First-principles data

| formula | system | method | remark | shortest Nb–N distance [Å] | mean bond-vector change far from the dopant atoms [Å] |
|---|---|---|---|---|---|
| vacuum-separated ZrO2 (100) slab containing 6 cation planes and constructed from the non-centrosymmetric orthorhombic structure (space group Pca2_1) | polar axis c, 1×2 cell, bare, doped with 1 Nb for Zr and 1 N for O per 51 Å² cell, dopants in the second cation layer | r2SCAN+rVV10 | not checked against measurements | 1.88 | 0.02 |